## scheelite-type YCrO4
r²SCAN+U results
average on-site force constant of Y: 189 N/m
average on-site force constant of Cr: 660 N/m
average on-site force constant of O: 228 N/m

## Hf3SiO8 in P-43m
r²SCAN results
average on-site force constant of Hf: 383 N/m
average on-site force constant of Si: 573 N/m
average on-site force constant of O: 273 N/m

## Cr23C6-type Ni20Al3B6
r²SCAN results
average on-site force constant of Ni: 193 N/m
average on-site force constant of Al: 123 N/m
average on-site force constant of B: 177 N/m

## Cs2H2P2O7 in No. 15
r²SCAN results
average on-site force constant of Cs: 31 N/m
average on-site force constant of H: 182 N/m
average on-site force constant of P: 1027 N/m
average on-site force constant of O: 379 N/m